Calculated properties

gaseous Mo(O)MeCl, name: chloro(methyl)oxomolybdenum | binary-encounter-Bethe (BEB) theory on G0W0 levels//ωB97X-D3(BJ) (remark: not checked against measurements) | total electron ionization cross section at 70 eV: 13.1 Å² | total electron ionization cross section at 100 eV: 12.8 Å² | total electron ionization cross section at 200 eV: 10.3 Å² | total electron ionization cross section at 500 eV: 6.09 Å² | total electron ionization cross section at 1000 eV: 3.70 Å²
gaseous LaMe2(OH), name: hydroxodimethyllanthanum | binary-encounter-Bethe (BEB) theory on G0W0 levels//ωB97X-D3(BJ) (remark: not checked against measurements) | total electron ionization cross section at 70 eV: 16.2 Å² | total electron ionization cross section at 100 eV: 15.5 Å² | total electron ionization cross section at 200 eV: 12.0 Å² | total electron ionization cross section at 500 eV: 6.93 Å² | total electron ionization cross section at 1000 eV: 4.17 Å²
gaseous CdO, name: cadmium monoxide | binary-encounter-Bethe (BEB) theory on G0W0 levels//ωB97X-D3(BJ) (remark: not checked against measurements; spin-contaminated) | total electron ionization cross section at 70 eV: 6.45 Å² | total electron ionization cross section at 100 eV: 6.51 Å² | total electron ionization cross section at 200 eV: 5.60 Å² | total electron ionization cross section at 500 eV: 3.57 Å² | total electron ionization cross section at 1000 eV: 2.25 Å²
gaseous Mg(OMe)2, name: dimethoxomagnesium | binary-encounter-Bethe (BEB) theory on G0W0 levels//ωB97X-D3(BJ) (remark: not checked against measurements) | total electron ionization cross section at 70 eV: 12.7 Å² | total electron ionization cross section at 100 eV: 12.5 Å² | total electron ionization cross section at 200 eV: 10.1 Å² | total electron ionization cross section at 500 eV: 5.98 Å² | total electron ionization cross section at 1000 eV: 3.64 Å²
gaseous SiF2(NH2), name: amidodifluorosilicon | binary-encounter-Bethe (BEB) theory on G0W0 levels//ωB97X-D3(BJ) (remark: not checked against measurements) | total electron ionization cross section at 70 eV: 7.35 Å² | total electron ionization cross section at 100 eV: 7.52 Å² | total electron ionization cross section at 200 eV: 6.46 Å² | total electron ionization cross section at 500 eV: 4.05 Å² | total electron ionization cross section at 1000 eV: 2.53 Å²
gaseous Cu(OEt), name: ethoxocopper | binary-encounter-Bethe (BEB) theory on G0W0 levels//ωB97X-D3(BJ) (remark: not checked against measurements) | total electron ionization cross section at 70 eV: 11.9 Å² | total electron ionization cross section at 100 eV: 12.1 Å² | total electron ionization cross section at 200 eV: 10.5 Å² | total electron ionization cross section at 500 eV: 6.89 Å² | total electron ionization cross section at 1000 eV: 4.41 Å²
gaseous AlMe3(SMe2), name: (dimethyl sulfide)trimethylaluminium | binary-encounter-Bethe (BEB) theory on G0W0 levels//ωB97X-D3(BJ) (remark: not checked against measurements) | total electron ionization cross section at 70 eV: 23.8 Å² | total electron ionization cross section at 100 eV: 22.6 Å² | total electron ionization cross section at 200 eV: 17.3 Å² | total electron ionization cross section at 500 eV: 9.85 Å² | total electron ionization cross section at 1000 eV: 5.89 Å²
gaseous SiCl3(hmds), name: (bis(trimethylsilyl)amino)trichlorosilane | binary-encounter-Bethe (BEB) theory on G0W0 levels//ωB97X-D3(BJ) (remark: not checked against measurements) | total electron ionization cross section at 70 eV: 40.6 Å² | total electron ionization cross section at 100 eV: 38.9 Å² | total electron ionization cross section at 200 eV: 30.0 Å² | total electron ionization cross section at 500 eV: 17.2 Å² | total electron ionization cross section at 1000 eV: 10.3 Å²
gaseous SiCl2Br, name: bromodichlorosilyl radical | binary-encounter-Bethe (BEB) theory on G0W0 levels//ωB97X-D3(BJ) (remark: not checked against measurements) | total electron ionization cross section at 70 eV: 13.9 Å² | total electron ionization cross section at 100 eV: 13.1 Å² | total electron ionization cross section at 200 eV: 9.84 Å² | total electron ionization cross section at 500 eV: 5.53 Å² | total electron ionization cross section at 1000 eV: 3.29 Å²
gaseous SnMe3Ph, name: trimethyl(phenyl)tin | binary-encounter-Bethe (BEB) theory on G0W0 levels//ωB97X-D3(BJ) (remark: not checked against measurements) | total electron ionization cross section at 70 eV: 28.4 Å² | total electron ionization cross section at 100 eV: 27.2 Å² | total electron ionization cross section at 200 eV: 21.0 Å² | total electron ionization cross section at 500 eV: 12.0 Å² | total electron ionization cross section at 1000 eV: 7.23 Å²
gaseous BBr3(thf), name: tribromo(tetrahydrofuran)boron | binary-encounter-Bethe (BEB) theory on G0W0 levels//ωB97X-D3(BJ) (remark: not checked against measurements) | total electron ionization cross section at 70 eV: 27.3 Å² | total electron ionization cross section at 100 eV: 26.0 Å² | total electron ionization cross section at 200 eV: 20.0 Å² | total electron ionization cross section at 500 eV: 11.5 Å² | total electron ionization cross section at 1000 eV: 6.89 Å²
gaseous TaCl4(StBu), name: (tert-butanethiolato)tetrachlorotantalum | binary-encounter-Bethe (BEB) theory on G0W0 levels//ωB97X-D3(BJ) (remark: not checked against measurements) | total electron ionization cross section at 70 eV: 33.7 Å² | total electron ionization cross section at 100 eV: 32.2 Å² | total electron ionization cross section at 200 eV: 24.9 Å² | total electron ionization cross section at 500 eV: 14.3 Å² | total electron ionization cross section at 1000 eV: 8.56 Å²
gaseous Pt(CO)2(CNMe), name: dicarbonyl(methyl isocyanide)platinum | binary-encounter-Bethe (BEB) theory on G0W0 levels//ωB97X-D3(BJ) (remark: not checked against measurements) | total electron ionization cross section at 70 eV: 20.3 Å² | total electron ionization cross section at 100 eV: 20.1 Å² | total electron ionization cross section at 200 eV: 16.4 Å² | total electron ionization cross section at 500 eV: 9.93 Å² | total electron ionization cross section at 1000 eV: 6.09 Å²
gaseous Y(NH2)(OEt)2, name: amidodiethoxoyttrium | binary-encounter-Bethe (BEB) theory on Hartree-Fock orbitals with an ωB97M-V threshold (remark: not checked against measurements) | total electron ionization cross section at 70 eV: 20.5 Å² | total electron ionization cross section at 100 eV: 20.4 Å² | total electron ionization cross section at 200 eV: 16.6 Å² | total electron ionization cross section at 500 eV: 9.91 Å² | total electron ionization cross section at 1000 eV: 6.05 Å²
gaseous SnH(OMe)2, name: hydridodimethoxotin | binary-encounter-Bethe (BEB) theory on G0W0 levels//ωB97X-D3(BJ) (remark: not checked against measurements) | total electron ionization cross section at 70 eV: 14.1 Å² | total electron ionization cross section at 100 eV: 13.8 Å² | total electron ionization cross section at 200 eV: 11.1 Å² | total electron ionization cross section at 500 eV: 6.53 Å² | total electron ionization cross section at 1000 eV: 3.96 Å²
gaseous NiCp(OH), name: (cyclopentadienyl)(hydroxo)nickel | binary-encounter-Bethe (BEB) theory on G0W0 levels//ωB97X-D3(BJ) (remark: not checked against measurements) | total electron ionization cross section at 70 eV: 16.7 Å² | total electron ionization cross section at 100 eV: 16.8 Å² | total electron ionization cross section at 200 eV: 14.3 Å² | total electron ionization cross section at 500 eV: 9.06 Å² | total electron ionization cross section at 1000 eV: 5.69 Å²
gaseous IrI3, name: iridium triiodide | binary-encounter-Bethe (BEB) theory on G0W0 levels//ωB97X-D3(BJ) (remark: not checked against measurements; a ground state's spin is unsure) | total electron ionization cross section at 70 eV: 23.3 Å² | total electron ionization cross section at 100 eV: 21.5 Å² | total electron ionization cross section at 200 eV: 16.0 Å² | total electron ionization cross section at 500 eV: 8.93 Å² | total electron ionization cross section at 1000 eV: 5.30 Å²
gaseous Zr(tBu)Cl3, name: (tert-butyl)trichlorozirconium | binary-encounter-Bethe (BEB) theory on G0W0 levels//ωB97X-D3(BJ) (remark: not checked against measurements) | total electron ionization cross section at 70 eV: 26.2 Å² | total electron ionization cross section at 100 eV: 25.2 Å² | total electron ionization cross section at 200 eV: 19.6 Å² | total electron ionization cross section at 500 eV: 11.3 Å² | total electron ionization cross section at 1000 eV: 6.81 Å²
gaseous InMe3(PMe3), name: trimethyl(trimethylphosphine)indium | binary-encounter-Bethe (BEB) theory on G0W0 levels//ωB97X-D3(BJ) (remark: not checked against measurements) | total electron ionization cross section at 70 eV: 28.8 Å² | total electron ionization cross section at 100 eV: 27.6 Å² | total electron ionization cross section at 200 eV: 21.6 Å² | total electron ionization cross section at 500 eV: 12.6 Å² | total electron ionization cross section at 1000 eV: 7.65 Å²
gaseous CBr, name: bromomethylidyne radical | binary-encounter-Bethe (BEB) theory on G0W0 levels//ωB97X-D3(BJ) (remark: not checked against measurements) | total electron ionization cross section at 70 eV: 6.01 Å² | total electron ionization cross section at 100 eV: 5.70 Å² | total electron ionization cross section at 200 eV: 4.35 Å² | total electron ionization cross section at 500 eV: 2.47 Å² | total electron ionization cross section at 1000 eV: 1.48 Å²
gaseous IrO(OH)2, name: dihydroxooxoiridium | binary-encounter-Bethe (BEB) theory on G0W0 levels//ωB97X-D3(BJ) (remark: not checked against measurements) | total electron ionization cross section at 70 eV: 11.3 Å² | total electron ionization cross section at 100 eV: 11.4 Å² | total electron ionization cross section at 200 eV: 9.65 Å² | total electron ionization cross section at 500 eV: 5.99 Å² | total electron ionization cross section at 1000 eV: 3.71 Å²
gaseous SbH2(SiMe3), name: dihydrido(trimethylsilyl)antimony | binary-encounter-Bethe (BEB) theory on G0W0 levels//ωB97X-D3(BJ) (remark: not checked against measurements) | total electron ionization cross section at 70 eV: 19.2 Å² | total electron ionization cross section at 100 eV: 18.0 Å² | total electron ionization cross section at 200 eV: 13.4 Å² | total electron ionization cross section at 500 eV: 7.54 Å² | total electron ionization cross section at 1000 eV: 4.48 Å²